According to DFT-PBE, ScAgC<sub>2</sub> (P4/nmm) has an a-axis lattice constant of 3.617 Å, a c of 7.940 Å, a volumetric mass density of 5.653 g/cm³, an average nearest-neighbor distance of 1.810 Å, a shortest center-to-vertex distance in the Ag coordination polyhedron of 2.422 Å and a d<sub>max</sub> from Ag to its first coordination shell of 2.558 Å. At the DFT (r2SCAN) level, Pb<sub>2</sub>Si (Imm2) shows an a-axis lattice constant of 4.502 Å, a length of lattice vector b of 13.66 Å, a c of 6.546 Å, a volumetric mass density of 7.300 g/cm³, an average nearest-neighbor distance of 2.740 Å and a shortest center-to-vertex distance in the Pb coordination polyhedron of 2.689 Å. According to PBE+U, K<sub>3</sub>B<sub>2</sub>V<sub>3</sub>O<sub>12</sub> (P-62m) has an a-axis lattice constant of 8.616 Å and a c of 3.736 Å. At the DFT-PBE level, TiMnSn (P321) shows an a-axis lattice constant of 7.531 Å and a c of 3.125 Å. According to DFT-PBE, RbPbI<sub>2</sub>Br (P4/mmm) has an a-axis lattice constant of 6.408 Å, a c of 5.958 Å, a volumetric mass density of 4.252 g/cm³, an average nearest-neighbor distance of 3.348 Å, a shortest center-to-vertex distance in the I coordination polyhedron of 3.204 Å and a d<sub>max</sub> from I to its first coordination shell of 3.204 Å. According to DFT-PBEsol, Ir<sub>2</sub>TlSi<sub>2</sub> (P-3m1) has an a-axis lattice constant of 4.485 Å, a volumetric mass density of 12.73 g/cm³ and an average nearest-neighbor distance of 2.406 Å. Measurements on unstrained Nb3Sn (Pm-3n) find a density of 8.92 g/cm³. At the DFT (r2SCAN) level, Nb<sub>3</sub>Sn (Pm-3m) ((111) biaxial strain, ε = -1.5%) shows an a-axis lattice constant of 4.188 Å, a volumetric mass density of 8.989 g/cm³, an average nearest-neighbor distance of 2.933 Å, a shortest center-to-vertex distance in the Nb coordination polyhedron of 2.933 Å, a d<sub>max</sub> from Nb to its first coordination shell of 2.989 Å and a strain component in the direction normal to (111) of 1.285 %. As measured, Cu2CoSnS4 (tetragonal, I-42m) has a density of 4.577 g/cm³ (calculated from lattice parameters, X-ray). At the DFT-PBEsol level, Cu<sub>2</sub>CoSnS<sub>4</sub> (Fmm2) shows an a-axis lattice constant of 7.538 Å, a length of lattice vector b of 7.567 Å, a c of 10.49 Å, a volumetric mass density of 4.807 g/cm³, an average nearest-neighbor distance of 2.255 Å and a shortest center-to-vertex distance in the Co coordination polyhedron of 2.207 Å. At the DFT-PBE level, GeSi3O8 (C2/m) (-3% biaxial strain in the (100) plane) shows an a-axis lattice constant of 8.828 Å, a length of lattice vector b of 5.335 Å, a c of 4.170 Å, a volumetric mass density of 4.817 g/cm³, an average nearest-neighbor distance of 1.759 Å and a shortest center-to-vertex distance in the Si coordination polyhedron of 1.745 Å. According to DFT-PBE, Hf<sub>2</sub>Ni<sub>2</sub>Sn (P4/mbm) has an a-axis lattice constant of 7.075 Å, a c of 3.396 Å, a volumetric mass density of 11.59 g/cm³, an average nearest-neighbor distance of 2.640 Å, a shortest center-to-vertex distance in the Ni coordination polyhedron of 2.516 Å and a d<sub>max</sub> from Ni to its first coordination shell of 2.794 Å. At the DFT (r2SCAN) level, KNaNiF<sub>4</sub> (Fmm2) ((001) biaxial strain, ε = -1%) shows an a-axis lattice constant of 5.517 Å, a length of lattice vector b of 5.521 Å, a c of 12.48 Å, a volumetric mass density of 3.438 g/cm³, an average nearest-neighbor distance of 2.106 Å and a shortest center-to-vertex distance in the K coordination polyhedron of 2.449 Å. At the DFT-PBEsol level, Ba<sub>3</sub>ZrTi<sub>2</sub>O<sub>9</sub> (P4/mmm) ((001) biaxial strain, ε = -1%) shows an a-axis lattice constant of 4.022 Å, a c of 12.18 Å, a volumetric mass density of 6.262 g/cm³, an average nearest-neighbor distance of 2.156 Å, a shortest center-to-vertex distance in the O coordination polyhedron of 1.958 Å and a d<sub>max</sub> from O to its first coordination shell of 2.145 Å.